Simulation summary

- tetragonal thallium indium telluride Tl₃InTe₄ in I4̄2m, No. 121: r2SCAN+rVV10 shear modulus G 15 GPa, modulus of elasticity 38 GPa
- PdP2 in C2/c: r2SCAN+rVV10 shear modulus G 66 GPa, modulus of elasticity 169 GPa
- orthorhombic NaSiAsTe in Pca2₁, No. 29: r2SCAN shear modulus G 10 GPa, modulus of elasticity 26 GPa
- monoclinic Ga₇AsN₈ in Cm, No. 8: r2SCAN+rVV10 shear modulus G 78 GPa, modulus of elasticity 187 GPa